Calculated properties

* tetragonal Pd-Ag-Cu compound Pd2AgCu3 (I4/mmm, tetragonal), I4/mmm ordering, 56% unlike pairs: DFT (r2SCAN) density of states within about 0.4 eV of the Fermi energy 0.266 states/eV per atom, energy relative to the P4/mmm ordering -6.347 meV per atom
* B20 CrSi, uniaxial strain ∥ [110]: -4.5%, transverse dimensions constant: LAK computed Eg 0.00 eV; vs experimental value: unstrained CrSi (P213): band gap 0 eV (metallic, no gap)
* WTiSi2C4 (P3m1), P3m1 order with 10% unlike pairs: hybrid DFT (HSE06) (remark: doubtful: it includes the strain energy of another functional's geometry) E_form 0.03 eV per atom
* rhombohedral Zr-Co-Al compound ZrCo5Al2 (R-3m, rhombohedral): DFT-PBEsol (remark: doubtful) density of states within about 0.2 eV of the Fermi energy 0.985 states/eV per atom, degree of spin polarisation around EF -44.63 %, maximum local spin moment 1.689 μ_B
* monoclinic ordered W0.6Mo0.4N (Cm, monoclinic), (001) plane strained biaxially by -0.5%: DFT-PBEsol V/N 10.0 Å^3/atom
* Sc2NiGaO6 (R3), on the lattice of Sc2NiAlO6: DFT-PBEsol density of states within about 0.2 eV of the Fermi energy 0.320 states/eV per atom, degree of spin polarisation around EF 99.95 %, maximum local spin moment 0.724 μ_B
* Co7Ir (P4/mmm): SevenNet-0 (machine-learned potential) E_form 0.05 eV per atom
* ZnTe (Pnma): DFT (r2SCAN) hole effective mass mh* harmonically averaged over directions 0.342 mₑ; vs experimental value: ZnTe (F-43m): hole mass 0.6 m_e (300 K)
* trigonal Ga2Al4AsP5 (P3m1, trigonal): DFT (r2SCAN) E_form -0.65 eV per atom
* trigonal NaCaScF6 (sodium calcium scandium fluoride) (P3, trigonal), same cell size and shape as NaCaYF6: DFT-PBEsol computed Eg 6.13 eV
* Ti2ReIr2CoAl2 (P-4m2): DFT-PBEsol theoretical density 11.87 g cm⁻³, average nearest-neighbor distance ⟨dNN⟩ 2.599 Å, lattice parameter a 4.250 Å, c 6.033 Å, mean bond length between the Re site and its 8 nearest neighbours 2.613 Å
* trigonal ordered W0.5Mo0.5S1.25Te0.75 (P3m1, trigonal), -2.4% strain applied along the [11-20] axis: PET-OMat-S+D3(BJ) (machine-learned potential) strain energy 6.357 meV per atom, uniaxial normal stress (compression negative) -4.393 GPa